DFT results

| Formula | Symmetry | System | Theory | Remark | Result |
|---|---|---|---|---|---|
| monoclinic hafnium(IV) oxide | P2$_1$/c | barium incorporated on the hafnium sublattice paired with tantalum incorporated on the hafnium sublattice, net magnetization 1 μB (q = +2), 0 μB (q = +1) | r²SCAN + one-dimensional multiphonon theory with HSE06 coupling | one charge would lose its carrier to a band; the host also self-traps holes; from an extrapolated curve; such values missed their lab check badly, and real capture can be far faster | direct NMP hole capture cross section, 300 K, charge state +1 2.3e-21 cm² |
| β-Ga2O3 | C2/m | Ca on Ga's site next to a vacancy of O, on the O site with 3 Ga neighbours at a mean 1.91 Å and the Ga site with 6 O neighbours at a mean 2.00 Å, net spin 1 μB at charge 0 and 0 μB at charge -1, in a metastable form at charge -1 | r²SCAN + one-dimensional multiphonon theory with HSE06 coupling | one charge is never the lowest (negative U); the host also self-traps holes; other routes probably dominate; such values missed their lab check badly, and real capture can be far faster | direct NMP hole capture cross section, 300 K, charge state -1 1.5e-16 cm² |
| rutile TiO2 | P42/mnm | Rh on Ti's site, net spin 2 μB at charge +1 and 1 μB at charge 0, in a metastable form at charge +1 and 0 | HISS + one-dimensional multiphonon theory with HSE06 coupling | depends on the cell's size; the host also self-traps holes; other routes probably dominate; such values missed their lab check badly, and real capture can be far faster | direct NMP hole capture cross section, 300 K, charge state 0 5.2e-17 cm² |
| AlN (aluminium nitride) | - | rhenium incorporated on the aluminum sublattice, μ$_{tot}$(q = 0) = 4 μB, μ$_{tot}$(q = -1) = 5 μB, q = 0 in a metastable atomic configuration | DD-r²SCAN + one-dimensional multiphonon theory with HSE06 coupling | such values missed their lab check badly, and real capture can be far faster | electron trapping cross-section at room temperature, direct multiphonon mechanism, trap charge 0 before capture 1.5e-18 cm² |
| InP (indium monophosphide) | - | antisite indium on the phosphorus sublattice, net magnetization 0 μB (q = +4), 1 μB (q = +3) | HSE06 + one-dimensional multiphonon theory | one charge is never the lowest (negative U); the carrier changes its orbital on the way; from an extrapolated curve; other routes probably dominate; such values missed their lab check badly, and real capture can be far faster | electron trapping cross-section at room temperature, direct multiphonon mechanism, trap charge +4 before capture 3.4e-20 cm²; electron trapping cross-section at 150 K, direct multiphonon mechanism, trap charge +4 before capture 3.6e-21 cm²; electron trapping cross-section at 450 K, direct multiphonon mechanism, trap charge +4 before capture 7.5e-20 cm²; electron capture coefficient C$_n$ at room temperature by direct multiphonon capture, initial charge state +4 1.4e-12 cm³/s; activation energy of the electron capture cross-section near 300 K, charge state +4 0.06 eV |
| Si (elemental silicon) | - | substitutional nitrogen paired with substitutional tin, net magnetization 1 μB (q = 0), 0 μB (q = -1) | HSE06 + one-dimensional multiphonon theory | from an extrapolated curve; other routes probably dominate; such values missed their lab check badly, and real capture can be far faster | direct NMP hole capture cross section, 300 K, charge state -1 3.8e-19 cm²; direct NMP hole capture cross section, 150 K, charge state -1 1.6e-21 cm²; direct NMP hole capture cross section, 450 K, charge state -1 7e-18 cm²; hole trapping coefficient at room temperature via direct multiphonon emission, trap charge state -1 prior to capture 5.9e-12 cm³/s; activation energy of the hole capture cross section near 300 K for charge state -1 0.20 eV |
| 4H-carborundum | - | scandium incorporated on the silicon sublattice paired with the carbon self-interstitial, at the k site of the Si sublattice, magnetization 1 μB (charge state 0) and 0 μB (charge state -1), metastable geometry in charge state -1 | HSE06 + one-dimensional multiphonon theory | from an extrapolated curve; other routes probably dominate; such values missed their lab check badly, and real capture can be far faster | direct NMP hole capture cross section, 300 K, charge state -1 2.2e-20 cm²; direct NMP hole capture cross section, 150 K, charge state -1 1.8e-20 cm²; direct NMP hole capture cross section, 450 K, charge state -1 5.4e-20 cm²; hole trapping coefficient at room temperature via direct multiphonon emission, trap charge state -1 prior to capture 2e-13 cm³/s; activation energy of the hole capture cross section near 300 K for charge state -1 0.04 eV |
| ordered Hf$_{0.5}$Zr$_{0.5}$O$_2$ | Pc | oxygen divacancy, on the O site with 2 Hf + 2 Zr neighbours at a mean 2.19 Å and the O site with 2 Hf + 2 Zr neighbours at a mean 2.19 Å, net spin 0 μB at charge 0 and 1 μB at charge -1, metastable configuration at charge 0 | HSE06 + one-dimensional multiphonon theory | one charge is never the lowest (negative U); such values missed their lab check badly, and real capture can be far faster | electron trapping cross-section at room temperature, direct multiphonon mechanism, trap charge 0 before capture 6e-15 cm²; electron trapping cross-section at 150 K, direct multiphonon mechanism, trap charge 0 before capture 9.4e-15 cm²; electron trapping cross-section at 450 K, direct multiphonon mechanism, trap charge 0 before capture 4.4e-15 cm²; electron capture coefficient C$_n$ at room temperature by direct multiphonon capture, initial charge state 0 5.2e-08 cm³/s; activation energy of the electron capture cross-section near 300 K, charge state 0 -0.02 eV |